compound & system & functional & remark & result \\
\hline
H$_2$SO$_4$-assisted hydrolysis of the Si–N bond in the silicon nitride cluster model Si(NH$_2$)$_3$-NHSiH$_3$ in aqueous solution & 3 further explicit waters, etchant at 1 mol/L, its parts already together, associative path & PBE0-D3(BJ)/SMD//B3LYP-D4 & this method missed its lab check; the vibrations don't confirm a saddle & Gibbs energy of the sixth transition state relative to the separated reactants (H transfer, 25 °C) -79.6 kJ/mol \\
aqueous reaction in which water, with help from H$_3$PO$_4$, splits the Si-N bond of SiH$_2$(NH$_2$)-NHSiH$_3$ (a molecular model of polysilazane or H-rich nitride) & 3 further explicit waters, etchant at 1 mol/L, associative path & ωB97M-V/SMD//B3LYP-D4 & this method missed its lab check; no saddle was found, so a constrained structure stands in for it & relative free energy of TS6 (Si-N scission, 25 °C, isolated reactants = 0) -6.7 kJ mol⁻¹ \\
the aqueous cleavage of the Si-N bond of Si(NH2)3-NHSi(NH2)3 (a cluster model of silicon nitride) by HF with H3O⁺ & 3 further explicit waters, etchant at 1 mol/L, its parts already together, associative path & LC-ωPBE-D3(BJ)/SMD//B3LYP-D4 & this method missed its lab check; in ωB97M-V/SMD it lies below a neighboring minimum, so is no barrier from that side & Gibbs energy of the sixth transition state relative to the separated reactants (H transfer, 25 °C) -138.9 kJ/mol \\
Si–N bond scission in Si(NH$_2$)$_3$-NHSi(CH$_3$)$_3$, a molecular model of SiCN, via acidic hydrolysis with H$_3$O⁺ in water & 3 further explicit waters, etchant at 1 mol/L, associative path & r2SCAN-D4/SMD//B3LYP-D4 & this method missed its lab check; the vibrations don't confirm a saddle & relative free energy of TS6 (Si-N scission, 25 °C, isolated reactants = 0) -44.5 kJ mol⁻¹ \\